First-principles data

1. amorphous In-Ga-Zn oxide (In:Ga:Zn = 1:1:2), In atom (bonded to 5 O; 2.78 Å from the defect) at interstitial H (charge +1; as a hydroxyl; nearest metals Zn at 2.4 Å, Zn at 2.6 Å, Ga at 2.6 Å, In at 2.8 Å and Ga at 2.8 Å): DFT (r2SCAN) (remark: such values missed their lab check, which had only other elements; a learned potential made the glass) ¹¹⁵In NQCC (C_Q) -201 MHz, quadrupole asymmetry parameter η 0.69